Q: What does optB88-vdW on rev-vdW-DF2 geometries give for an ordered monolayer of the amine C12H27N (R-NH2 → RNH2*, R = dodecyl) on clean TiC(100) (molecular coverage 5.36 nm⁻², 1 per periodic cell) (remark: this kind of calculation missed its lab check; such changes were mostly too negative; noisy by about 0.05 eV)?
A: The change in work function after coating (Δφ) is -2.59 eV.

Task: estimate the r²SCAN+rVV10 on rev-vdW-DF2 geometries result for an ordered monolayer of the phosphonic acid C12H27O3P (R-PO(OH)2 → RPO3* + H2, R = dodecyl) on clean NiAl(110) (molecular coverage 3.46 nm⁻², 2 per periodic cell) (remark: this kind of calculation missed its lab check; such changes were mostly too negative; the molecules pull a cation off the surface, and may etch it).
Answer: change in work function after coating (Δφ) -1.40 eV

Task: estimate the optB88-vdW on rev-vdW-DF2 geometries result for an ordered monolayer of the sulfonic acid C18H38O3S (R-SO3H → RSO3* + H*, R = octadecyl, H* on a surface anion) on bare rutile TiO2(110) (5.23 molecules per nm², 2 per cell) (remark: this kind of calculation missed its lab check; sensitive to the slab's thickness; such changes were mostly too negative; not every molecule is bonded to the surface; protons moved, so the layer isn't quite the equation's product).
Answer: coating-induced vacuum level shift without band bending -0.99 eV

Q: What does r²SCAN+rVV10 on rev-vdW-DF2 geometries give for an ordered monolayer of the sulfonic acid C8H18O3S (R-SO3H → RSO3* + H*, R = octyl, H* on a surface anion) on clean rutile SnO2(110) (molecular coverage 2.33 nm⁻², 1 per periodic cell) (remark: this kind of calculation missed its lab check; sensitive to the slab's thickness; such changes were mostly too negative)?
A: The coating-induced vacuum level shift without band bending is -1.25 eV.

Q: What does r²SCAN+rVV10 on rev-vdW-DF2 geometries give for an ordered monolayer of the phosphonic acid C4H11O3P (R-PO(OH)2 → RPO3H* + H*, R = butyl, H* on a surface anion) on clean AlN(10-10) (molecular coverage 4.32 nm⁻², 2 per periodic cell) (remark: this kind of calculation missed its lab check; such changes were mostly too negative; protons moved, so the layer isn't quite the equation's product; the molecules pull a cation off the surface, and may etch it)?
A: The coating-induced vacuum level shift without band bending is -0.68 eV.

Q: What does r²SCAN+rVV10 on rev-vdW-DF2 geometries give for an ordered monolayer of the phosphonic acid C11H26NO3P (R-PO(OH)2 → RPO3H* + H*, R = 11-aminoundecyl, H* on a surface anion) on HfO2(001) (monoclinic, clean surface) (molecular coverage 3.79 nm⁻², 1 per periodic cell) (remark: this kind of calculation missed its lab check; such changes were mostly too negative; the surface may rebuild to a lower form)?
A: The coating-induced vacuum level shift without band bending is -2.47 eV.

Q: What does BEEF-vdW on rev-vdW-DF2 geometries give for an ordered monolayer of the thiol C7H8S (R-SH → RS* + ½ H2, R = benzyl) on bare Cu(100) (5.26 molecules per nm², 2 per cell) (remark: this kind of calculation missed its lab check; without the metal adatoms that real thiolates bind; such changes were mostly too negative)?
A: The change in work function after coating (Δφ) is -1.04 eV.

Q: What does rev-vdW-DF2 give for an ordered monolayer of the thiol C8H18S (R-SH → RS* + H*, R = octyl, H* on a surface anion) on ZrO2(001) (monoclinic, clean surface) (molecular coverage 3.73 nm⁻², 1 per periodic cell) (remark: this kind of calculation missed its lab check; such changes were mostly too negative; the surface may rebuild to a lower form)?
A: The coating-induced vacuum level shift without band bending is -1.07 eV.

Task: estimate the BEEF-vdW on rev-vdW-DF2 geometries result for an ordered monolayer of the phosphonic acid C11H23O3P (R-PO(OH)2 → RPO3H* + ½ H2, R = undec-10-enyl) on pristine (111) facet of Ni (molecular coverage 4.81 nm⁻², 1 per periodic cell) (remark: this kind of calculation missed its lab check; such changes were mostly too negative).
Answer: change in work function after coating (Δφ) -0.74 eV

Q: What does r²SCAN+rVV10 on rev-vdW-DF2 geometries give for an ordered monolayer of the phosphonic acid C18H39O3P (R-PO(OH)2 → RPO3H* + ½ H2, R = octadecyl) on pristine (111) facet of Al (molecular coverage 3.63 nm⁻², 1 per periodic cell) (remark: this kind of calculation missed its lab check; such changes were mostly too negative; a thicker slab binds a little more weakly)?
A: The change in work function after coating (Δφ) is -1.77 eV.

Q: What does BEEF-vdW on rev-vdW-DF2 geometries give for an ordered monolayer of the thiol C12H23F3S (R-SH → RS* + H*, R = 12,12,12-trifluorododecyl, H* on a surface anion) on bare w-ZnO(10-10) (molecular coverage 2.98 nm⁻², 1 per periodic cell) (remark: this kind of calculation missed its lab check; such changes were mostly too negative)?
A: The coating-induced vacuum level shift without band bending is -0.48 eV.

Task: estimate the rev-vdW-DF2 result for an ordered monolayer of the phosphonic acid C11H25O4P (R-PO(OH)2 → RPO3H* + ½ H2, R = 11-hydroxyundecyl) on pristine (111) facet of Ir (molecular coverage 5.24 nm⁻², 1 per periodic cell) (remark: this kind of calculation missed its lab check; such changes were mostly too negative).
Answer: change in work function after coating (Δφ) -2.38 eV